Formula & Space group & System & Functional & Remark & Result \\
\hline
Ti$_3$TaC & C2/m & neutral Ta vacancy, 30 atoms per supercell & optB88-vdW & - & electronic density of states near the Fermi level (within about 0.4 eV) 1.041 states/eV per atom \\
InAsO4 & I41/amd & (110) surface, 9.7 Å film & DFT (LDA) & - & CBM depth below vacuum 6.24 eV \\
TlSe-type In$_{0.5}$Ga$_{0.5}$Te & I4/mcm & (100) surface, 4.1 Å thick layer & TM & - & calculated band gap E$_g$ 0.66 eV \\
PdAu2Zn5 & C2/m & Ni substituting for Pd, 1 in 4 & DFT (PBEsol) & - & substitution energy E$_{sub}$ 0.79 eV \\
Mo2CoNi & I4/mmm & neutral Ni vacancy, 32-atom cell & r²SCAN+rVV10 & - & electronic density of states near the Fermi level (within about 0.4 eV) 0.715 states/eV per atom; spin polarisation near the Fermi level 19.25 %; total spin magnetic moment of the cell 8.929 μB; highest spin moment of any atom 1.406 μB \\
PbSnS$_2$ & P2$_1$/c & Al-for-Pb substitution, 1 in every 8 substituted & rVV10 & doubtful & substitution energy E$_{sub}$ 0.05 eV \\
Y$_2$ScGe$_2$ & P4/mbm & (100) surface, 14.5 Å thick layer & DFT (r2SCAN) & - & workfunction 3.09 eV \\
Bi$_5$Se$_8$ & F$\bar{4}$3m & - & DFT (PBEsol) & doubtful: the average over energy may be far from the value at the Fermi level itself, and can even change the other way & electronic density of states near the Fermi level (within about 0.4 eV) 0.422 states/eV per atom \\
Os$_4$Sb$_4$Te$_3$S & P1 & - & PET-MAD-S 1.6 (machine-learned potential) & - & shear sound speed (polycrystalline) 2.797 km/s; θ$_D$ from elastic constants 330.8 K \\
L12-ordered CrPt$_3$ & - & - & PBEsol+DMFT & - & largest persistent d-electron local moment in the paramagnet 3.358 μB; max. d-shell μ$_{inst}$ 3.640 μB \\
ScGe$_3$ & Cmcm & neutral Ge antisite on the Sc site, 32 atoms per supercell & DFT (LDA) & - & electronic density of states near the Fermi level (within about 0.4 eV) 0.374 states/eV per atom \\
Cs2GeI4 & I4/mmm & neutral Ge vacancy, 35-atom cell & r²SCAN+rVV10 & doubtful: the moment doesn't fit the electron count, so bands are partly filled on this k-mesh & total spin magnetic moment of the cell 0.502 μB; highest spin moment of any atom 0.036 μB \\